YZr2N [Cmmm], (110) face | r2SCAN meta-GGA | surface energy σ 1.67 J/m²
LaTaC2 [Pnma], (101) surface | r2SCAN meta-GGA | work function 1.98 eV
Mg2SbN3 [C2/c] | r2SCAN meta-GGA | computed E_gap 1.95 eV
K4Mg3AlTe4SCl3 [P1] | r2SCAN meta-GGA | ΔEf -1.50 eV/atom
Ta4RhPt7 [C2] | r2SCAN meta-GGA | rigidity modulus 111 GPa | elastic modulus 294 GPa
TiTa(PO4)3 [R3c] | r²SCANh | average volume per atom 13.8 Å³/atom
HfTi2WC4 [P6_3/mmc] | r2SCAN meta-GGA | average volume per atom 10.7 Å³/atom
Hf2V2Si3 [P2_1/c], (100) face | r2SCAN meta-GGA | work function 4.67 eV
ordered Ge0.125Si0.875 [P2_1] | HSE06 hybrid DFT | computed E_gap 1.48 eV
K2Zn3H8 [P4bm] | r2SCAN meta-GGA | magnetic moment per atom 0.00 μB/atom
ScRe3N6 [Cm] | r2SCAN meta-GGA | ρ_calc 9.91 g/cm³ | decomposition energy ΔEd (compound minus competing phases) 246 meV atom⁻¹ | E_coh 5.93 eV/atom
ordered Ba4.5Ca1.5La2Fe4O15 [P1] | r²SCAN+U | computed E_gap 2.74 eV
SrTb3Sc2Mg2Ge4H3 [P4/nmm] | r2SCAN meta-GGA | incompressibility 66 GPa
Cu2BeSiSe4 [I-4] | HSE06 hybrid DFT | magnetic moment per atom 0.00 μB/atom
PdGaTe4 [P2/m] | r²SCAN+rVV10 | magnetic moment per atom 0.00 μB/atom
Li6Zn6V5SbO24 [P1] | r2SCAN meta-GGA | incompressibility 72 GPa
Na2Mo2O7 [Cmce] | HSE06 hybrid DFT | computed direct gap Eg^dir 4.58 eV
Ru2FeSn [Fm-3m], H interstitial (H_{i}) | r2SCAN meta-GGA | interstitial hydrogen binding energy -0.45 eV | relaxation volume Ω_rel of an interstitial hydrogen atom 3.3 Å^3 | M_tot(host cell + one H atom) − M_tot(host cell) 0.11 μ_B | net magnetic moment reduction caused by one added H atom -0.11 μ_B
ZnMo6S14Cl10 [R3m] | r²SCAN+D4 | incompressibility 21 GPa
RuSbS [P2_1/c] | r2SCAN meta-GGA | average volume per atom 18.5 Å³/atom
Cu3Be2B3Te8 [P-4] | r2SCAN meta-GGA | optical dielectric constant calculated with r2SCAN 9.93
La2Bi4O8Te [P4/mmm] | r²SCAN+rVV10 | magnetic moment per atom 0.00 μB/atom
Hg2CdBe3Te6 [C2] | r²SCAN+rVV10 | magnetic moment per atom 0.00 μB/atom
SrLaV2O6 [Fm-3m] | r2SCAN meta-GGA | ΔEf -3.17 eV/atom
LaIrS3 [Pnma], Ca-for-La substitution (CaLa) | the study of a defect (r²SCAN, against HSE06's band edges) | dopant E_form (mid-gap Fermi level) 0.21 eV
ZrFe4P2 [P42/mnm] | r2SCAN meta-GGA | largest site-resolved magnetic moment 2.47 μ_B | volume magnetization μ0M 1.22 T | absolute spin polarisation at the Fermi level 45 % | magnetic energy difference ΔE = E_other − EFM (lowest-energy other order) 37 meV per magnetic atom
BaSr2Be2O3TeSe [R3] | HSE06 hybrid DFT | computed E_gap 3.20 eV
Mg2RhBeB5 [Pbam], (011) face | r2SCAN meta-GGA | work function 4.39 eV
ScZrCoNi2ZnSb3 [P3m1] | r²SCAN+rVV10 | ΔEf -0.62 eV/atom
Mg2InSbO6 [R3] | HSE06 hybrid DFT | computed direct gap Eg^dir 4.54 eV | computed fundamental gap including spin–orbit effects 4.44 eV
Mg3Cu2Be [Fd-3m] | r2SCAN meta-GGA | computed E_gap 0.00 eV
Yb6Cu22Zn [Immm] | r2SCAN meta-GGA | ΔEf -0.15 eV/atom